{"compound": "one Cl atom on free-standing graphene with a six-atom hole (one ring) whose 6 rim atoms each carry one H", "method": "r²SCAN+rVV10", "zero-point correction to the barrier to pass through the sheet from where it lands [eV]": 0.01}
{"compound": "removal of one chlorine atom from an isolated SiCl2(NiPr2) molecule to leave SiCl(NiPr2)", "method": "B2GP-PLYP-D3(BJ)//ωB97X-D3(BJ)", "remark": "not checked against measurements", "bond dissociation energy at 0 K [eV]": 2.70}
{"compound": "antipolar orthorhombic (Pbca) ZrO2 with Dy on 12.5% of the cation sites and compensating vacancies on 3.12% of the O sites", "system": "stress-free, one quasi-random Zr28Dy4O62 cell", "method": "HSE06 on r²SCAN+rVV10 geometries", "remark": "not checked against measurements; a more distorted form of the stress-free polar phase is lower; 4f levels left out", "highest filled level relative to the polar Pca21 phase's (aligned at the anions) [eV]": -0.07, "lowest empty level relative to the polar Pca21 phase's (aligned at the anions) [eV]": 0.18}
{"compound": "gas-phase dissociative ionization e⁻ + OiPr → MeCHO + CH3⁺ + 2 e⁻", "system": "parent molecule: isopropoxyl radical", "method": "CCSD(T)//ωB97X-D3(BJ)", "remark": "not checked against measurements", "thermochemical threshold energy at 0 K [eV]": 10.02}
{"compound": "gas-to-solid reaction forming one MoSi2(s) from MoF5(g) and 13/4 SiH3N(CH3)2(g), with 5/4 SiF4(g), 13/4 CH3NCH2(g) and 13/2 H2(g) as by-products", "method": "optB88-vdW//rev-vdW-DF2", "remark": "this method missed its lab check, putting depositions too far uphill", "electronic reaction energy [eV]": -2.26, "reaction free energy with each gas at 1 bar (200 °C) [eV]": -6.53, "reaction free energy with each gas at 1 bar (300 °C) [eV]": -7.26, "reaction free energy with each gas at 1 bar (400 °C) [eV]": -8.01}
{"compound": "HfO2:Y,Gd (P21/c monoclinic), Y on 3.12% and Gd on 3.12% of cation sites, compensating vacancies on 1.56% of O sites", "system": "cell and ions relaxed to zero stress, single Hf30YGdO63 SQS cell", "method": "r²SCAN+rVV10", "effective coordination number of Y": 6.7, "mean bond length of Y [Å]": 2.249, "effective coordination number of Hf": 6.6, "mean bond length of Hf [Å]": 2.125, "effective coordination number of Gd": 5.9, "mean bond length of Gd [Å]": 2.254}
{"compound": "amorphous SiO2 with 4.1 OH per nm²", "system": "reaction [C2H3O2]* + RuCp2 → C5H5* + [C2H3O2]Ru(C5H5) (RuCp2 = bis(cyclopentadienyl)ruthenium) at a full inhibitor layer of acetic acid (bound by AcOH + OH* → C2H3O2* + H2O; 3.4 per nm²), 1.45 nm² cell", "method": "optB88-vdW//r²SCAN+rVV10", "remark": "not checked against measurements; from a constrained structure, not a true saddle; one patch of a glass that a learned potential made; the slab has a lower form", "transition-state energy (relative to the separated reactants) [eV]": 2.88, "activation barrier (from the adsorbed state) [eV]": 3.75}
{"compound": "Ru at the coincidence interface of Cu(111) with Si-terminated 3C-SiC(111)", "system": "substituting on the most open Cu site, one solute atom per 0.72 nm², matched at 13:9 surface cells, rotated by 13.9°, SiC strained by -1.4% and -1.4%", "method": "r2SCAN meta-GGA", "remark": "not checked against measurements; an idealized interface, with no sites tried inside the SiC", "segregation energy from a substitutional site in bulk Cu (negative if bound) [eV]": -0.38}
{"compound": "wurtzite-structured AlN(0001) thin film with ruthenium (0001) top and bottom electrodes shorted together", "system": "12 cation planes thick, hcp Ru strained to fit the film, abrupt single-domain model", "method": "HSE06 band edges on the r²SCAN+rVV10 line-up", "remark": "this method missed its lab check; sensitive to the k-mesh", "electron barrier (interface that the polarization points away from) [eV]": 3.13, "electron barrier (interface that the polarization points toward) [eV]": 3.30, "hole barrier (interface that the polarization points away from) [eV]": 2.55, "hole barrier (interface that the polarization points toward) [eV]": 2.38}
{"compound": "clean TiN(100) surface", "system": "(2,4-dimethylpentadienyl)(ethylcyclopentadienyl)ruthenium adsorbed on a full inhibitor layer of butylphosphonic acid (bound by BuPO3H2 → PC4H10O3* + ½ H2; 5.6 per nm²), simulation cell cross-section 1.78 nm²", "method": "rev-vdW-DF2//r²SCAN+rVV10", "remark": "not checked against measurements; its electronic state is in doubt", "molecular adsorption energy (negative if bound) [eV]": -0.41}
{"compound": "bare CoSi2(111), ending in a Si-Co-Si trilayer versus amorphous HfO2 with 6.7 OH per nm²", "system": "initial uptake of tetrakis(dimethylamido)hafnium with no inhibitor, precursor pressure at the surface 10 Pa", "method": "transition-state theory on r²SCAN+rVV10 (no better than guessing on published processes)", "remark": "this method missed its lab check on sticking probabilities; first steps on ideal surfaces, not a film's selectivity; one patch of a glass that a learned potential made; this approach missed its lab check on selectivity; uptake on CoSi2(111) may be too high", "log10 of the uptake rate on CoSi2(111) over that on HfO2 (150 °C)": 0.0, "log10 of the uptake rate on CoSi2(111) over that on HfO2 (250 °C)": 0.0, "log10 of the uptake rate on CoSi2(111) over that on HfO2 (350 °C)": 0.0}
{"compound": "clean W(110)", "system": "O atom (bonded to 3 W of the surface) of reacted NO (split into N (on W) and O (on W)), adsorbate coverage of 0.88 per nm²", "method": "r²SCAN ΔSCF on r²SCAN+rVV10 geometries", "remark": "not checked against measurements; other products may be lower", "core-level O 1s binding-energy shift (relative to O bonded to 2 H in gaseous H2O, after adding the adsorbate-free surface's work function) [eV]": -4.42, "initial-state part of the O 1s shift (relative to O bonded to 2 H in gaseous H2O, after adding the adsorbate-free surface's work function) [eV]": 1.50, "final-state (screening) part of the O 1s shift (relative to O bonded to 2 H in gaseous H2O, after adding the adsorbate-free surface's work function) [eV]": -5.92}
{"compound": "O⁺ fragment ion production via e⁻ + MoO2(NH2) → MoO(NH2) + O⁺ + 2e⁻ in the gas phase", "method": "B2GP-PLYP-D3(BJ)//ωB97X-D3(BJ)", "remark": "not checked against measurements", "thermochemical threshold energy at 0 K [eV]": 20.45}
{"compound": "trigonal YOF", "system": "Ti_Y defect", "method": "r²SCAN with HSE06 band edges", "remark": "this method missed its lab check", "highest stable charge [e]": 1, "lowest stable charge [e]": -1}
{"compound": "La_Hf–V_O complex at the 180° (010) domain wall in orthorhombic Pca2_1 Hf0.5Zr0.5O2", "system": "one defect pair of net charge +1 per 53 Å² of wall, located at (0, 0, 0) and (-0.25, -0.25, 0.25) of the non-polar parent cell, 3-coordinate oxygen site, cation species alternating plane by plane along c, tetragonal pattern conserved, polar layers in registry, oxygen remaining in its tetrahedral cation cage during wall motion", "method": "HSE06 on r²SCAN+rVV10 geometries", "remark": "not checked against measurements", "barrier for the same area of wall without the defect [eV]": 0.145}
{"compound": "amorphous indium gallium zinc oxide with an atomic ratio of In:Ga:Zn = 1:1:4", "system": "O atom (neighbours Ga at 1.83 Å (which has 4 O), Ga at 1.85 Å (3 O), Zn at 1.97 Å (4 O); 2.92 Å from the defect) at an O vacancy (charge +1; the missing O was bonded to 1 In, 1 Ga and 2 Zn; nearest metals Ga at 1.8 Å, Zn at 2.0 Å, In at 2.5 Å, Zn at 2.6 Å and Ga at 3.2 Å)", "method": "HSE06 on r²SCAN geometries", "remark": "not checked against measurements; a learned potential made the glass; this form is never the stable one in HSE06", "isotropic ¹⁷O hyperfine coupling [MHz]": -26.6, "principal ¹⁷O hyperfine value (smallest in size) [MHz]": -14.8, "principal ¹⁷O hyperfine value (middle in size) [MHz]": -15.2, "principal ¹⁷O hyperfine value (largest in size) [MHz]": -49.7}
{"compound": "reaction Ti(C6H6)* → Ti* + C6H6* on Si-terminated C49-TiSi2(021) (axes a < c < b)", "method": "r²SCAN+rVV10//rev-vdW-DF2", "remark": "this method puts whole depositions too far uphill", "reaction energy (each species adsorbed separately) [eV]": 1.82}
{"compound": "interstitial Cl in amorphous In-Zn oxide (In:Zn = 5:1)", "system": "at a site where it rests at charge -1 as a chloride ion, with Cl bonded to In at 2.64 Å, In at 2.92 Å, Fermi level at the conduction band minimum, against ½Cl2", "method": "HISS", "remark": "a learned potential made the glass; not checked against measurements; one site in one model", "formation energy (charge -1) [eV]": -0.30}
{"compound": "loss of neutral Mo(OAc) on electron ionization of gaseous Mo(OAc)2 to leave a rearranged OAc⁺ cation and 2 free electrons", "method": "PBE0-D3(BJ)//ωB97X-D3(BJ)", "remark": "not checked against measurements", "thermochemical threshold energy at 0 K [eV]": 13.15}
{"compound": "(100)-oriented Si0.5Ge0.5 with a 2×1 surface whose dimer atoms each carry one H", "system": "etch step (*Ge)(*GeH)(*Si)SiH + HCl(g) → (*GeH)(*Si)SiHCl + *GeH (HCl breaking the Si-Ge back bond), Si site, nearest neighbors before the step: H 1.49 Å, Si 2.36 Å, Ge 2.40 Å, Ge 2.45 Å, bond broken: 2.40 Å, cell area: 1.22 nm²", "method": "RPBE//r²SCAN+rVV10", "remark": "r2SCAN+rVV10 missed its lab check on barriers; a lower path may exist; one random arrangement of the alloy", "activation barrier (from the adsorbed state) [eV]": 1.59, "transition-state energy (relative to the separated reactants) [eV]": 1.73, "reverse barrier [eV]": 1.36, "overall barrier (largest rise from any state to a later one) [eV]": 1.73}
{"compound": "β-Si3N4", "system": "N_i defect, charge +2, spin 1/2, about Cs symmetry, nucleus: Si with 4 N at 1.67 to 1.94 Å, 2.68 Å from the atom with the most spin", "method": "r²SCAN on HSE06 geometries", "net spin on the atom (in its Voronoi cell) [electrons]": 0.036}
{"compound": "pristine TiC(100) against an amorphous HfO2 surface carrying 6.7 OH groups per nm²", "system": "initial uptake of MoO2Cl2 after the inhibitor (dimethylamino)trimethylsilane (100 Pa; a full layer wherever it stays), precursor pressure at the surface 10 Pa", "method": "transition-state theory on optB88-vdW//r²SCAN+rVV10 (no better than guessing on published processes)", "remark": "r2SCAN+rVV10 missed its lab check on sticking probabilities; first steps on ideal surfaces, not a film's selectivity; one patch of a glass that a learned potential made; this approach missed its lab check on selectivity", "log10 of the uptake rate on TiC(100) over that on HfO2 (250 °C)": 2.3}
{"compound": "cubic diamond (C)", "system": "Ti_i defect", "method": "DD-RSH-CAM", "distance from the Ti atom to its nearest neighbour, C (charge +2) [Å]": 1.72, "distance from the Ti atom to its nearest neighbour, C (charge +1) [Å]": 1.77, "distance from the Ti atom to its nearest neighbour, C (charge 0) [Å]": 1.79, "distance from the Ti atom to its nearest neighbour, C (charge -1) [Å]": 1.80, "distance from the Ti atom to its nearest neighbour, C (charge -2) [Å]": 1.79}
{"compound": "CH3CH(CH3)CHC(CH3)CH3_ads on ruthenium (10-15)", "method": "optB88-vdW//rev-vdW-DF2", "remark": "the same calculation in rev-vdW-DF2 missed its lab check", "adsorption energy (negative if bound) [eV]": -1.91, "formation energy (against CH4(g) and H2(g)) [eV]": 3.13}